CoSi2 (cobalt disilicide) in Fm-3m, (111)-oriented surface, outer planes as cut: Si/Si/Co/Si at depths of 0.0/1.5/2.3/3.1 Å; r²SCAN+rVV10//rev-vdW-DF2 (remark: not checked against measurements); E_vac − EF 5.66 eV; vs measured: CoSi2 (Fm-3m): work function 4.4 eV (approximate mid-value of reported values)
Pb-alloyed W(110), with a top-layer Pb fraction of 0.25; PBEsol (remark: the added element's arrangement is assumed); E_vac − EF 4.27 eV
AlCu in C2/m, (001)-oriented surface, outer planes as cut: Al/Al/Al/Cu at depths of 0.0/0.2/0.4/1.7 Å, axes: 12.1 × 4.1 × 6.9 Å; optB88-vdW//rev-vdW-DF2 (remark: not checked against measurements); E_vac − EF 4.57 eV
NiSi2 (nickel disilicide), (331)-oriented surface, fluorite structure, unreconstructed, terrace ending in a whole Si-Ni-Si layer, vicinal to (111), second lowest-energy edge termination in PBEsol at midway chemical potentials, whose least coordinated atom is Ni with 4 neighbours, with 1 fewer Si atom per period than the crystal and its terraces would have; PBEsol (remark: not checked against measurements); E_vac − EF 4.72 eV